When the reaction Ru(C6H6)(chd)* → Ru(cyclo[CH2CHCHCHCHCH])(C6H6)* + H* on Ru(10-15) precovered with 5.9 CO per nm² (1.69 nm² cell, chd: 1,3-cyclohexadiene) is calculated with optB88-vdW//rev-vdW-DF2 (remark: the same calculation in rev-vdW-DF2 missed its lab check on clean surfaces' barriers; the clean surface's value is doubtful), the energy of the transition state less that on the clean surface, both relative to the gas is 0.11 eV.

When the reaction Rh(C2H4)2(acac)* → Rh(CH3C(O)CHC(CH2)O)(C2H4)2* + H* on Rh(211) precovered with 11.2 H per nm² (1.78 nm² cell, acac: acetylacetonate) is calculated with optB88-vdW//rev-vdW-DF2 (remark: the same calculation in rev-vdW-DF2 missed its lab check on clean surfaces' barriers; it binds differently on the clean surface), the energy of the transition state less that on the clean surface, both relative to the gas is 0.83 eV.

We ran rev-vdW-DF2 on the dissociation of adsorbed WOCl<sub>4</sub> into adsorbed WOCl<sub>3</sub> and Cl on W-covered, Si-terminated tetragonal WSi<sub>2</sub>(112) (18.5 W nm⁻²) (supercell area of 1.24 nm²) (remark: this method missed its lab check on clean surfaces' barriers; the layer is metastable; the clean surface was searched harder than the layer; the clean surface's value is doubtful; further bonds break past the saddle) and found that its energy of the transition state less that on the clean surface, both relative to the gas is -5.23 eV.

We ran RPBE//rev-vdW-DF2 on the fragmentation of surface-bound Ti(CH<sub>3</sub>)Cl<sub>3</sub> into TiCl<sub>3</sub> and CH<sub>3</sub> adsorbates on Al-terminated Al<sub>3</sub>Ti(110) after preadsorption of 17.9 × 10¹⁴ Ti atoms/cm² (supercell area of 1.4 nm²) (remark: the saddle has no imaginary mode on a rigid slab; the surface itself rearranges; the clean surface was searched harder than the layer) and found that its energy of the transition state less that on the clean surface, both relative to the gas is -4.05 eV.

When CH<sub>3</sub>CH<sub>2</sub>I* dissociation to CH<sub>2</sub>CH<sub>2</sub>I* and H* on the PhEt-covered Mo(110) surface (1.7 PhEt/nm²) (1.75 nm² cell, PhEt: ethylbenzene) is calculated with r2SCAN+rVV10//rev-vdW-DF2 (remark: the same calculation in rev-vdW-DF2 missed its lab check on clean surfaces' barriers; the layer rearranges into a higher form than its reference, and a lower one may exist; the search may have missed a lower arrangement of the layer; the clean surface's value is doubtful; the saddle is mainly another motion than the bond's breaking; a reactant or product has no intact minimum; the clean surface's cell may differ in width; further bonds break past the saddle), the energy of the transition state less that on the clean surface, both relative to the gas is 0.37 eV.

When TaBr(ad) → Ta(ad) + Br(ad) on the Al-terminated Al<sub>3</sub>Ta(110) slab pre-dosed with 9.3 C per nm² (supercell area of 1.4 nm²) is calculated with rev-vdW-DF2 (remark: this method missed its lab check on clean surfaces' barriers; the layer has a lower arrangement that the search missed; the surface itself rearranges; the search may have missed a lower arrangement of the layer; may include a further rebuilding of the surface), the energy of the transition state less that on the clean surface, both relative to the gas is -1.94 eV.

We ran optB88-vdW//rev-vdW-DF2 on the reaction Ir(EtCp)(chd)* → Ir(chd)* + (EtCp)* on Ir(111) precovered with 7.4 O per nm² (1.61 nm² cell, chd: 1,3-cyclohexadiene) (remark: the same calculation in rev-vdW-DF2 missed its lab check on clean surfaces' barriers; only an estimate, as no saddle converged; it binds differently on the clean surface; the clean surface's value is doubtful) and found that its energy of the transition state less that on the clean surface, both relative to the gas is 0.07 eV.

We ran rev-vdW-DF2 on the reaction Ni(Cp)* → Ni* + (Cp)* on Ni/Si-terminated NiSi(111) precovered with 10.4 O per nm² (1.16 nm² cell) (remark: this method missed its lab check on clean surfaces' barriers; the layer has a lower arrangement that the search missed; the saddle has no imaginary mode on a rigid slab; the surface itself rearranges; counts from the reactant's rearranged layer; the top may be too high, as its layer is in a higher form than the reactant's; the search may have missed a lower arrangement of the layer; may include a further rebuilding of the surface) and found that its energy of the transition state less that on the clean surface, both relative to the gas is -0.02 eV.

When the reaction SiH3CH3* → CH3* + SiH3* on Ru/Si-terminated CsCl-type RuSi(110) precovered with 13.4 O per nm² (supercell area of 0.97 nm²) is calculated with rev-vdW-DF2 (remark: this method missed its lab check on clean surfaces' barriers; the layer has a lower arrangement that the search missed; the surface itself rearranges; counts from the reactant's rearranged layer; the top may be too high, as its layer is in a higher form than the reactant's; may include a further rebuilding of the surface; it binds differently on the clean surface), the energy of the transition state less that on the clean surface, both relative to the gas is 3.82 eV.

When cleavage of AlCl3* into AlCl2* and Cl* on NiAl(110) with Al/Ni termination and 3.0 preadsorbed EtCp per nm² (A = 1.64 nm²) is calculated with RPBE//rev-vdW-DF2 (remark: it binds differently on the clean surface; the clean surface's cell may differ in width), the energy of the transition state less that on the clean surface, both relative to the gas is 0.53 eV.

When the reaction Pt(CH3)3(Cp)* → Pt(CH3)2(Cp)* + CH3* on Si-terminated PtSi(011) (axes b < a < c) precovered with 3.8 N(CH3)2 per nm² (1.58 nm² cell) is calculated with r2SCAN+rVV10//rev-vdW-DF2 (remark: the same calculation in rev-vdW-DF2 missed its lab check on clean surfaces' barriers; it binds differently on the clean surface), the energy of the transition state less that on the clean surface, both relative to the gas is 0.95 eV.

We ran RPBE//rev-vdW-DF2 on SiH<sub>3</sub>Cl* dissociating to SiH<sub>2</sub>Cl* + H* on Co/Si-terminated CoSi(100) at 1.3 iPr-amd/nm² (1.56 nm² cell, iPr-amd: N,N'-diisopropylacetamidinate) (remark: the clean surface's value is doubtful; the clean surface's cell may differ in width) and found that its energy of the transition state less that on the clean surface, both relative to the gas is 0.31 eV.